First-principles data

crystal	system	theory	remark	activation energy from the adsorbed state [eV]	transition-state energy relative to the separated reactants [eV]	E(TS) − E(adsorbed products) [eV]	largest energy rise from any state to any later state along the reaction coordinate, including product desorption [eV]
α-cristobalite SiO2(101) surface with 4.9 single silanol groups/nm²	reaction B-O-H* + SiCl4 → B-O-SiCl3* + HCl (next cycle's ligand exchange; following O-H* + BCl3 → O-BCl2* + HCl and then O-BCl2* + H2O → O-BCl(OH)* + HCl and then O-BCl(OH)* + H2O → O-B(OH)2* + HCl; the grafted B is bonded to one O of the surface), 1.63 nm² cell	HSE06-D3(BJ)//r²SCAN+rVV10	r2SCAN+rVV10 missed its lab check on barriers	1.18	0.66	1.22	1.18